Task: estimate the r2SCAN molecular dynamics result for the recoil ejection of F from the surface of (100) face of silicon, 2×1 reconstructed and covered with one hydrogen per dimer atom, after gaining 0.8 HF units per square nanometer (outward normal impulse on an outermost fluorine atom bound to 1 surface silicon atom, recoil energy 7.33 eV, one trajectory in a 1.18 nm² simulation cell at 0 K).
Answer: rise of the F (at 6.47 fs) 0.54 Å, rise of the F (at 13.98 fs) 1.06 Å, rise of the F (at 22.8 fs) 1.57 Å, rise of the F (at 33.3 fs) 2.06 Å, rise of the F (at 45.3 fs) 2.53 Å and rise of the F (at 60.3 fs) 3.05 Å